[DFT-PBEsol] TaSrNO₂ [I4cm, tetragonal], barium substituting for strontium, site fraction 1/8: substitution energy = 0.33 eV
[DFT-HSE06] InNiCoSb [P2₁, monoclinic], (100)-oriented surface, 9.7 Å thick film (remark: doubtful: it includes the strain energy of another functional's geometry): surface energy = 0.79 J/m²
[optPBE-vdW] natrochalcite-type NaH₃Co₂Mo₂O₁₀: largest spin moment on one atom = 2.566 μB
[DFT-r2SCAN] Cd3ZnSn2O8 [Pm]: lattice constant a = 5.454 Å, lattice constant b = 3.163 Å, lattice constant c = 9.952 Å
[DFT-r2SCAN] delafossite CuAlO2 [R-3m], Be substituting for Al, 1 in 7: theoretical widest gap near the Fermi level = 2.247 eV, theoretical gap between filled and empty levels = 0.000 eV
[DFT (LDA)] Ni2InTe [Pbcm], (100) surface, 7.9 Å film: work function = 4.67 eV
[TASK] SnPb₃MgS₅ [R3m, rhombohedral], (112̄0)-oriented surface, 8.1 Å thick film (remark: doubtful: the cells may differ in a second way, such as a distortion that only some of them made, so their differences needn't come from the stated change): electron affinity = 2.12 eV
[DFT-PBEsol] SnIrRuMg [F4̄3m, cubic], antimony substituting for tin, 25% Sb-doped: density of states within about 0.4 eV of the Fermi level = 0.296 states/eV per atom